First-principles data

crystal, method, remark, activation barrier from the separately adsorbed reactants [eV]
the reaction RuH2* + H* → RuH* + H2* on Ru(0001), rev-vdW-DF2, this method missed its lab check, 1.03
the reaction IrCp(CO)2* + O* → Ir(cyclo[CCHCHCHCH])(CO)2* + OH* on Ir(211), RPBE//rev-vdW-DF2, a pose with a barely broken bond is lower, 2.41
surface reaction RhCl(PF3)2(ads) + H(ads) → Rh(PF3)2(ads) + HCl(ads) on Rh(111), RPBE//rev-vdW-DF2, "probably too high; only an estimate, as no saddle converged", 1.03
reaction MoH2(EtCp)2* + O* → MoH2(cyclo[C(CHCH3)CHCHCHCH])(EtCp)* + OH* on Mo(110), rev-vdW-DF2, this method missed its lab check, 1.36